Computed values

gas-phase dissociation MoO2Cl2(OMe2)⁺ (in loosely held pieces) → MoOCl2(OMe2)⁺ + O
functional: ωB97M-V//ωB97X-D3(BJ)
remark: not checked against measurements
dissociation energy at 0 K: 3.11 eV

hydrogen interstitial in a-In2O3, Δμ = 0 relative to ½H2, E_F = CBM, sample 2 with 180 atoms
functional: DD-PBE0
remark: a learned potential made the glass; the activation energy is too high, to judge by measurements
lowest formation energy plus long-range migration barrier (charge +1): -0.18 eV

reaction CH2CHCHCHO* + O* → CH2CHCHCO* + OH* on the Rh(211) surface
functional: r2SCAN+rVV10//rev-vdW-DF2
remark: the same calculation in rev-vdW-DF2 missed its lab check; the slab's lower magnetic state isn't used
activation barrier from the separately adsorbed reactants: 1.55 eV

Mo(110)–amorphous SiO2–Mo(110) junction with O added at an areal density of 1.8 nm⁻², model's only Mo atom bonded to six Mo and two O in the electrode in a stack
functional: PBEsol on r2SCAN geometries
remark: atoms' shifts narrowly missed their lab check; one small model of the interface; the stack has a lower, rebuilt form
initial-state Mo 3d binding-energy shift (relative to the mean line inside the electrode): 0.30 eV

surface-hydroxylated m-HfO2(-111) (2.3 OH_t and 2.3 OH_br per nm²), surface Hf atom (bonded to 6 O, and to N of the adsorbate; 1.6 Å below the adsorbate-free surface's top heavy atom) beside the adsorbed product of the step O-H* + SiMe2(NMe2)2 → O-SiMe2(NMe2)* + HNMe2, adsorbate coverage of 0.76 per nm²
functional: r2SCAN+rVV10
remark: the product may have lower forms
shortest bond length Hf-O: 2.07 Å
longest bond length Hf-O: 2.21 Å
bond length Hf-N (to the adsorbate): 2.59 Å

amorphous In-Ga-Zn oxide (In:Ga:Zn = 1:3:6), Zn atom (bonded to 3 O at 1.87 to 1.96 Å), defect-free, quenched sample 2
functional: HSE06 on r2SCAN geometries
remark: such values missed their lab check; a learned potential made the glass
quadrupole coupling C_Q of ⁶⁷Zn: 50.3 MHz

gaseous Hf(OMe)4, name: tetramethoxohafnium
functional: ωB97M-V//ωB97X-D3(BJ)
change in the cation's energy on relaxing from the neutral's geometry: -0.53 eV

O vacancy with 2 Y substituting for 2 neighboring Hf near the a-HfO2/a-InGaZnO4 interface, depth in a-HfO2 = 0.0 Å, relative to interface 1
functional: TASK
remark: one site in one model; one charge is only metastable; a nearby site is lower; a lower state of another sort isn't counted; includes a wider rearrangement of the stack; the same calculation in HSE06 missed its lab check
transition level above valence band of amorphous InGaZnO4 (0/-1): 3.78 eV
transition level above valence band of amorphous InGaZnO4 (0/-2): 2.82 eV

gas-phase insertion reaction of SiH2 with SiH2Cl2 giving SiH2ClSiH2Cl
functional: transition-state theory with Eckart tunneling on PBE0-D3(BJ)//ωB97X-D3(BJ)
remark: the same calculation in ωB97M-V missed its lab check on rates; overstated, as the saddle lies below the reactants; may be far slower at low pressure
log10 of the rate constant in cm³ molecule⁻¹ s⁻¹ (100 °C, high-pressure limit): -9.3
log10 of the rate constant in cm³ molecule⁻¹ s⁻¹ (200 °C, high-pressure limit): -9.3
log10 of the rate constant in cm³ molecule⁻¹ s⁻¹ (300 °C, high-pressure limit): -9.5
log10 of the rate constant in cm³ molecule⁻¹ s⁻¹ (400 °C, high-pressure limit): -9.8

surface decomposition of AlHI2* to AlI2* + H* on the Al termination of Al3Ti(110)
functional: harmonic transition-state theory on RPBE//rev-vdW-DF2
log10 of the forward rate constant in s⁻¹ (200 °C): 9.7
log10 of the forward rate constant in s⁻¹ (300 °C): 10.4
log10 of the forward rate constant in s⁻¹ (400 °C): 10.8
log10 of the backward rate constant in s⁻¹ (300 °C, per site at unit coverages): 10.7
log10 of the reaction probability per collision from the gas (300 °C): 0.0

2H-aluminum nitride, Zn in an interstitial position
functional: r2SCAN with HSE06 band edges
remark: a lower state may be missing; the host's gap may be too narrow
transition level above valence band (+2/0): 3.97 eV
transition level below conduction band (+2/0): 1.62 eV

aqueous oxidation of the Si-Si bond of Si(OSiH3)2(SiH3)-SiH3 (a cluster model of silicon under its native oxide) by peracetic acid, 3 additional explicit water molecules, 1 M etchant, stepwise oxidation
functional: PBE0-D3(BJ)/SMD//B3LYP-D4
remark: this method missed its lab check
Gibbs energy of the reactant complex relative to the separated reactants (25 °C): 32.4 kJ/mol
Gibbs energy of the first transition state relative to the separated reactants (Si-O forms and 3 H transfers, 25 °C): 70.5 kJ/mol
Gibbs energy of the intermediate relative to the separated reactants (adduct, 25 °C): 72.4 kJ/mol
Gibbs energy of the second transition state relative to the separated reactants (Si-O forms, Si-Si breaks and O-O breaks, 25 °C): 81.4 kJ/mol
Gibbs energy of the product complex relative to the separated reactants (25 °C): -499.1 kJ/mol

β-Si3N4(0001) with 6.0 NH2 and 6.0 NH per nm², surface N atom (bonded to H and Si, and to Hf of the adsorbate; 0.1 Å above the adsorbate-free surface's top heavy atom; one of 2 alike) beside the adsorbed product of the step N-H* + N-Hf(NEtMe)3* → (N)2Hf(NEtMe)2* + HNEtMe (earlier: Hf(NEtMe)4 binds at N-H and loses NEtMe as HNEtMe), coverage 0.67 per nm²
functional: r2SCAN ΔSCF on r2SCAN+rVV10 geometries
remark: its lab check passed, but had no case like this; the product may have lower forms
core-level N 1s binding energy (from the vacuum level of the adsorbate-free surface, calibrated to one measured line): 400.54 eV
core-level N 1s binding-energy shift (relative to the substrate's own line): 0.12 eV
initial-state part of the N 1s shift (relative to the substrate's own line): 0.04 eV
final-state (screening) part of the N 1s shift (relative to the substrate's own line): 0.08 eV

bare C54-phase TiSi2(001), reaction Hf(NO3)4 → HfN3O10* + NO2* (in which further bonds part too), in-plane cell area 1.57 nm², pressure of the gas 10 Pa
functional: transition-state theory on r2SCAN+rVV10
remark: this method missed its lab check on sticking probabilities; a lower, reacted state exists; a structure isn't fully relaxed; an upper limit; includes a rearrangement of the surface; no saddle was found; other bonds change too; the slab has a lower form
log10 of the net rate per site in s⁻¹, ignoring competing reactions (150 °C): 4.1
log10 of the net rate per site in s⁻¹, ignoring competing reactions (250 °C): 4.0
log10 of the net rate per site in s⁻¹, ignoring competing reactions (350 °C): 4.0
log10 of the net rate per site in s⁻¹, ignoring competing reactions (450 °C): 4.0

CH3CC on the Ru/Si-terminated CsCl-type RuSi(110) surface
functional: rev-vdW-DF2
shortest bond from adsorbate C to surface Si: 1.80 Å
shortest bond from adsorbate C to surface Ru: 2.19 Å
longest C-C bond length within the adsorbate: 1.48 Å
C-H bond length within the adsorbate: 1.10 Å

a-Al2O3, reaction Al-O + CH3OH → Al-OCH3 + H-O of one molecule with one Al-O bond, one typical site: 1.81 Å bond, attacked Al with 4 O neighbors, leaving O with 4 Al neighbors, angles to the bond 105°, 106° and 109°
functional: r2SCAN on r2SCAN+rVV10 geometries
remark: barely checked against measurements; a learned potential made the glass; other bonds change too; probably about 0.2 eV too low, to judge by coupled cluster on molecules; the search is unsure in glasses with a metal; includes a lasting rearrangement of the glass; a higher saddle may lie on the way
transition-state energy (relative to the free gas and the empty glass): 5.61 eV

non-polar orthorhombic (Pbcn) HfO2 with La on 6.25% of the cation sites and Mo on 3.12% of the cation sites, stress-free, one quasi-random Hf29La2MoO64 cell
functional: r2SCAN+rVV10
remark: not checked against measurements
energy relative to the polar Pca21 phase: 53.3 meV per formula unit

tetragonal molybdenum disilicide (MoSi2) (I4/mmm, tetragonal), C11b-type structure, fully relaxed shear deformation in the (110)[1-11] system
functional: r2SCAN
strain energy (at 21% shear strain): 309.6 meV/atom
strain energy (at 24.5% shear strain): 398.9 meV/atom
strain energy (at 28% shear strain): 488.9 meV/atom
strain energy (at 31.5% shear strain): 574.3 meV/atom

the gas-phase ion-pair formation e⁻ + InCl2(OEt) → InCl2⁻ + OEt⁺ (rearranged) + e⁻
functional: B2GP-PLYP-D3(BJ)//ωB97X-D3(BJ)
remark: not checked against measurements
thermochemical threshold energy at 0 K: 5.87 eV

a stack of monoclinic ZrO2(010) between TiN(001) electrodes with 5.5 more O per nm²
functional: r2SCAN
remark: one small model of the interface
number of Bader electrons gained by the electrode per interface area: -6.19 per nm²

the aqueous cleavage of the Zn-O bond of Zn(OH)(H2O)2-OIn(OH)2(H2O) (a cluster model of an oxide of In, Ga, Zn or Sn, such as IGZO or ITO) by F⁻, 3 further explicit waters, etchant at 1 mol/L, a path on which the metal first binds the new group
functional: ωB97M-V/C-PCM//B3LYP-D4
remark: this method missed its lab check; the change with temperature is unreliable; the metal has fewer neighbors than in many solids, so may react far more easily than its film; the metal may hold too few waters; ωB97M-V's barriers on metals are below measured ones; forms with a further bridge, which can be much lower, were left out
log10 of the Eyring rate per bond in s⁻¹ (80 °C, 1 mol/L of etchant): 5.8

(110)-oriented CoSi2 (calcium fluoride structure) with adsorbed carbon at one atom per surface cell, 120 Å² surface supercell
functional: r2SCAN
remark: not checked against measurements; the bare face reconstructs in this cell
fraction of reflected electrons that keep their in-plane wavevector: 0.42
fraction of electrons reflected into another band: 0.46

bare Ru(0001), Cl atom (bonded to Al) of intact adsorbed AlCl3, coverage 0.99 per nm²
functional: PBEsol ΔSCF on r2SCAN+rVV10 geometries
remark: its lab check passed, but had no case like this; at best metastable, as a reacted form is lower
core-level Cl 2p3/2 binding energy (from the Fermi level, calibrated to one measured line): 198.20 eV

silicon (100)-(2×1) surface with one OH group and one hydrogen atom per dimer and the groups lined up on one side of the row, band of the antisymmetric C-H stretch of CH2 bonded to C and N (the lower in wavenumber of 2 such; one mode per cell) at the reacting site after the step O-H* + Hf(NEtMe)4 → O-Hf(NEtMe)3* + HNEtMe, supercell cross-section 1.2 nm²
functional: rev-vdW-DF2
remark: the product may have lower forms
mean length of the stretching bonds: 1.113 Å

metal-ferroelectric-metal stack of (001)-oriented P4mm PbTiO3 and Pt(001) electrodes at zero bias, 17 cation planes thick, ending in TiO2, at -2% biaxial strain, fcc Pt strained to fit the film, abrupt single-domain model, at the interface that the polarization points away from
functional: r2SCAN+rVV10
remark: not checked against measurements
areal density of contacts from the film's O to the electrode's Pt: 13.8 per nm²
shortest length of contacts from the film's O to the electrode's Pt: 2.05 Å
mean length of contacts from the film's O to the electrode's Pt: 2.05 Å
areal density of contacts from the film's Ti to the electrode's Pt: 27.7 per nm²
shortest length of contacts from the film's Ti to the electrode's Pt: 3.11 Å
mean length of contacts from the film's Ti to the electrode's Pt: 3.11 Å

reaction NiI(NH2)(g) + e⁻ → NiI⁺(g) + NH2⁻(g) + e⁻
functional: B2GP-PLYP-D3(BJ)//ωB97X-D3(BJ)
remark: not checked against measurements; a ground state's spin is unsure; an electronic state is unsure
thermochemical threshold energy at 0 K: 10.96 eV

substitutional Ti at the Si site 1.6 Å below the Ni/Si-terminated NiSi(010) surface, unit cell with b < a < c
functional: RPBE on rescaled rev-vdW-DF2 geometries
remark: the same calculation in rev-vdW-DF2 missed its lab check on pure metals
substitution energy (Ti taken from solid Ti, Si returned to solid Si): 0.33 eV
segregation energy (from the like site 5.0 Å deep, negative if this site is favored): -0.40 eV

bare Mo(110), reaction [C5H14NSi]* + SiH2(NEt2)2 → NEt2* + [C5H14NSi]SiH2(NEt2)* (SiH2(NEt2)2 = bis(diethylamino)silane) at a full inhibitor layer of (dimethylamino)trimethylsilane (bound by SiMe3(NMe2) → SiC5H14N* + ½ H2; 2.0 per nm²), 1.54 nm² cell, gas at 10 Pa
functional: transition-state theory on rev-vdW-DF2//r2SCAN+rVV10
remark: not checked against measurements; from a constrained structure, not a true saddle; the final products' energy is unknown; with estimated vibrations
log10 of the net rate per site in s⁻¹, ignoring competing reactions (150 °C): -37.2
log10 of the net rate per site in s⁻¹, ignoring competing reactions (250 °C): -30.7
log10 of the net rate per site in s⁻¹, ignoring competing reactions (350 °C): -26.3

trigonal Al3Pt2 (P-3m1, trigonal), Pt vacancy
functional: r2SCAN + dilute-defect thermodynamics
remark: this method missed its lab check on diffusion in compounds
effective (Arrhenius) formation energy at 300 °C (stoichiometric crystal): 1.63 eV
effective (Arrhenius) formation energy at 300 °C (0.2 at.% excess Al): 0.53 eV
effective (Arrhenius) formation energy at 300 °C (0.2 at.% excess Pt): 3.12 eV

cubic tungsten (W) (Im-3m, cubic), substitutional Mg on the W site at the maximum of the generalized stacking fault energy (GSFE) curve for 1/2[11-1] slip on the (112) plane
functional: r2SCAN
remark: not checked against measurements
segregation energy (on the site nearest the fault plane, negative if bound): -0.551 eV

amorphous InGaZnO_x (In/Ga/Zn molar ratio 2/2/1), In atom (with a share of the trapped electrons; neighbours O at 2.11, 2.14 and 2.15 Å; nearest metal Zn at 2.52 Å; 3.75 Å from the defect) at interstitial H (charge -1; as a hydroxyl; nearest metals Ga at 2.7 Å, Zn at 2.7 Å, In at 2.9 Å, In at 2.9 Å and In at 3.1 Å)
functional: r2SCAN
remark: such values missed their lab check, which had only other elements; a learned potential made the glass; metals trap two of the electrons, and in HSE06 such forms are almost never as stable as charge +1
quadrupole coupling C_Q of ¹¹⁵In: 303 MHz
field-gradient asymmetry η: 0.45

NbSi2(10-12) slab with one Ru atom substituted at the Nb site 4.1 Å below its Si-terminated surface
functional: r2SCAN+rVV10 on rescaled rev-vdW-DF2 geometries
remark: the same calculation in rev-vdW-DF2 missed its lab check on pure metals
substitution energy (Ru taken from solid Ru, Nb returned to solid Nb): 0.77 eV